Computed values

HSE06 hybrid DFT run on Ca3InN3 in P63/m finished: theoretical band gap = 1.45 eV
HSE06 hybrid DFT run on strontium hafnium oxide Sr3Hf2O7 in Ccce finished: theoretical band gap = 5.76 eV